{"formula": "monoclinic Li9Ge2", "sg": "C2/m", "xc": "a learned potential, on a structure that the potential relaxed and DFT didn't", "volume of the MLFF-optimized structure without DFT optimization [Å3/atom]": 16.81, "E_f (MLIP energy and geometry, not DFT-relaxed) [eV/atom]": -0.273, "MLP-predicted formation energy with respect to competing phases for a structure relaxed by the MLP only, without DFT [meV atom⁻¹]": 32}
{"formula": "Ba2Zr3F16", "sg": "P-1", "xc": "a learned potential, on a structure that the potential relaxed and DFT didn't", "volume of the MLFF-optimized structure without DFT optimization [Å3/atom]": 19.72, "E_f (MLIP energy and geometry, not DFT-relaxed) [eV/atom]": -4.022, "MLP-predicted formation energy with respect to competing phases for a structure relaxed by the MLP only, without DFT [meV atom⁻¹]": 74}
{"formula": "Cu2TeS3", "sg": "Pm", "xc": "a learned potential, on a structure that the potential relaxed and DFT didn't", "volume of the MLFF-optimized structure without DFT optimization [Å3/atom]": 18.48, "E_f (MLIP energy and geometry, not DFT-relaxed) [eV/atom]": -0.118, "MLP-predicted formation energy with respect to competing phases for a structure relaxed by the MLP only, without DFT [meV atom⁻¹]": 52}
{"formula": "LiBeSi", "sg": "Fmmm", "xc": "a learned potential, on a structure that the potential relaxed and DFT didn't", "volume of the MLFF-optimized structure without DFT optimization [Å3/atom]": 12.15, "E_f (MLIP energy and geometry, not DFT-relaxed) [eV/atom]": -0.035, "MLP-predicted formation energy with respect to competing phases for a structure relaxed by the MLP only, without DFT [meV atom⁻¹]": 112}
{"formula": "tetragonal Cs2MnI4", "sg": "I-42m", "xc": "a learned potential, on a structure that the potential relaxed and DFT didn't", "volume of the MLFF-optimized structure without DFT optimization [Å3/atom]": 46.00, "E_f (MLIP energy and geometry, not DFT-relaxed) [eV/atom]": -1.379, "MLP-predicted formation energy with respect to competing phases for a structure relaxed by the MLP only, without DFT [meV atom⁻¹]": 46}
{"formula": "monoclinic PrSnN", "sg": "C2/m", "xc": "a learned potential, on a structure that the potential relaxed and DFT didn't", "volume of the MLFF-optimized structure without DFT optimization [Å3/atom]": 20.82, "E_f (MLIP energy and geometry, not DFT-relaxed) [eV/atom]": -0.807, "MLP-predicted formation energy with respect to competing phases for a structure relaxed by the MLP only, without DFT [meV atom⁻¹]": 234}
{"formula": "monoclinic Li3DyS3", "sg": "Pm", "xc": "a learned potential, on a structure that the potential relaxed and DFT didn't", "volume of the MLFF-optimized structure without DFT optimization [Å3/atom]": 19.08, "E_f (MLIP energy and geometry, not DFT-relaxed) [eV/atom]": -1.831, "MLP-predicted formation energy with respect to competing phases for a structure relaxed by the MLP only, without DFT [meV atom⁻¹]": 49}
{"formula": "trigonal Li2Cu2GaGe", "sg": "P3m1", "xc": "a learned potential, on a structure that the potential relaxed and DFT didn't", "volume of the MLFF-optimized structure without DFT optimization [Å3/atom]": 13.27, "E_f (MLIP energy and geometry, not DFT-relaxed) [eV/atom]": -0.167, "MLP-predicted formation energy with respect to competing phases for a structure relaxed by the MLP only, without DFT [meV atom⁻¹]": 101}
{"formula": "tetragonal Ba2Bi", "sg": "I4/mmm", "xc": "a learned potential, on a structure that the potential relaxed and DFT didn't", "volume of the MLFF-optimized structure without DFT optimization [Å3/atom]": 47.94, "E_f (MLIP energy and geometry, not DFT-relaxed) [eV/atom]": -0.763, "MLP-predicted formation energy with respect to competing phases for a structure relaxed by the MLP only, without DFT [meV atom⁻¹]": 190}
{"formula": "monoclinic KNaTl4S3", "sg": "Cm", "xc": "a learned potential, on a structure that the potential relaxed and DFT didn't", "volume of the MLFF-optimized structure without DFT optimization [Å3/atom]": 28.25, "E_f (MLIP energy and geometry, not DFT-relaxed) [eV/atom]": -0.610, "MLP-predicted formation energy with respect to competing phases for a structure relaxed by the MLP only, without DFT [meV atom⁻¹]": 35}
{"formula": "tetragonal Y2Tl", "sg": "I4/mcm", "xc": "a learned potential, on a structure that the potential relaxed and DFT didn't", "volume of the MLFF-optimized structure without DFT optimization [Å3/atom]": 29.49, "E_f (MLIP energy and geometry, not DFT-relaxed) [eV/atom]": -0.347, "MLP-predicted formation energy with respect to competing phases for a structure relaxed by the MLP only, without DFT [meV atom⁻¹]": 100}
{"formula": "Ta3Mn3SiB2", "sg": "P-62m", "xc": "a learned potential, on a structure that the potential relaxed and DFT didn't", "volume of the MLFF-optimized structure without DFT optimization [Å3/atom]": 11.83, "E_f (MLIP energy and geometry, not DFT-relaxed) [eV/atom]": -0.525, "MLP-predicted formation energy with respect to competing phases for a structure relaxed by the MLP only, without DFT [meV atom⁻¹]": 58}